Computed values

Task: estimate the ωB97X-D3(BJ) result for the gas-phase silylation Ni(Me-amd)2 + Si2H6 → Ni(Me-amd)(SiH3) + SiH3N(C(CH3)(NCH3))(CH3) (Me-amd: N,N'-dimethylacetamidinate).
Answer: r_Ni–Si (new bond in product 1) 2.33 Å, first-product Mayer bond order for the newly created Ni–Si bond 0.98, Hirshfeld charge of Ni in the first product 0.28 e, d(Si–N) of the new bond in the second product 1.76 Å, Si-N Mayer BO (bond formed, product 2) 1.14 and Hirshfeld charge on Si in the second product 0.32 e